r2SCAN predicts that KCaZrBiO6 (F-43m, #216) (remark: doubtful: it includes the strain energy of another functional's geometry) has a heat of formation of -2.37 eV atom⁻¹.

r2SCAN predicts that FePtNi (P3m1) (-0.5% biaxial strain in the (0001) plane) has a net magnetic moment μ of 1.35 μ_B/atom.

PBEsol+SOC predicts that a sheet of TaS2 (+1% biaxial strain in its plane) has a density of states N(E) averaged over approximately E_F ± 0.2 eV of 0.709 states/eV per atom, a strain energy per atom of 2.878 meV per atom and an average in-plane stress σ_2D (+ tensile, − compressive) of 1.571 N/m.

PBEsol gives TiVO4 (I-4m2, #119) (+2.4% uniaxial strain along [001]) a net magnetic moment μ of 0.17 μ_B/atom.

LDA predicts that InGaNAs (R3m, #160) (-3% biaxial strain in the (0001) plane) has a density of states N(E) averaged over approximately E_F ± 0.2 eV of 0.127 states/eV per atom.

PBEsol gives Ga4Al4P7As (P3m1, #156) (+1% uniaxial strain along [0001]) an average Poisson strain of -0.186 %.

r2SCAN+rVV10 gives InGa2P2Sb (P3m1, #156) a density of states N(E) averaged over approximately E_F ± 0.2 eV of 0.098 states/eV per atom.

LDA predicts that Li7Mn4IrO12 (C2, #5) (remark: doubtful: it includes the strain energy of another functional's geometry) has a heat of formation of -1.96 eV atom⁻¹.

PBE predicts that NaCa2LaTi4O12 (P-42m, #111) (+1.6% biaxial strain in the (100) plane, other dimensions held) has a computed bandgap of 1.85 eV.

PBEsol gives TaTi2PdSi4 (Pmmm, #47) (at 20 GPa) a density of states N(E) averaged over approximately E_F ± 0.2 eV of 0.597 states/eV per atom.

GFN1-xTB (tight binding) predicts that In5GaP6 (P3m1, #156) has a bulk modulus K of 69 GPa.

GW (G0W0 from PBE) gives Cd2HgZnS4 (P3m1, #156) a computed bandgap of 1.21 eV.